[LDA] tetragonal Ti3Se2 [I4/mmm], sheet, 1 ML: density of states within about 0.2 eV of the Fermi level = 0.476 states/eV per atom
[HSE06] (010) monoclinic NiCu2Sn4 surface [C2/m], t_film = 6.2 Å: density of states within about 0.2 eV of the Fermi level = 0.402 states/eV per atom